Calculated properties

[r2SCAN meta-GGA] LaBiGa2O6 (Cmc21), (201) facet: γ_surf = 1.13 J m-2
[r2SCAN meta-GGA] Ba24HgHf5O34(O2) (P1), (1-20) facet: γ_surf = 0.62 J m-2
[r2SCAN meta-GGA] CsNbTeO6 (P4122), (113) surface: γ_surf = 1.04 J m-2
[r2SCAN meta-GGA] W2AlGeSi2 (P4mm), (001) surface: γ_surf = 1.76 J m-2
[r2SCAN meta-GGA] Zr3As (P42/n), (101) surface: γ_surf = 1.77 J m-2
[r2SCAN meta-GGA] TlIr2O4 (Pmmn), (010) facet: γ_surf = 0.18 J m-2
[r2SCAN+rVV10] ZnIn2As2Te (P3m1), (01-14) facet: γ_surf = 0.62 J m-2
[r2SCAN+rVV10] Cu4Ga3AlTe8 (P-4), (102) facet (remark: may be polar): γ_surf = 0.57 J m-2
[r2SCAN meta-GGA] Cs3W2Si2N8 (Pmm2), (011) facet: γ_surf = 0.90 J m-2
[r2SCAN meta-GGA] NaLaTi2O6 (Pmn21), (210) surface: γ_surf = 1.13 J m-2
[r2SCAN meta-GGA] Mg5RhPd5Bi (P4/nmm), (001) surface: γ_surf = 0.46 J m-2
[r2SCAN+U] KMnO4 (potassium manganate(VII)) (Pnma), (110) facet, NM calculation: γ_surf = 0.19 J m-2